Calculated properties

r2SCAN gives an O atom (bonded to 3 Ga at 1.84 to 1.99 Å) (the higher in coupling of 2 such) in amorphous Ga-Zn oxide (Ga:Zn = 5:1) (defect-free, quenched sample 5) (remark: such values missed their lab check; a learned potential made the glass; the sign means little, as η is near 1) a C_Q (e²qQ/h) of ¹⁷O of 4.22 MHz and a quadrupolar asymmetry parameter ηQ of 0.94.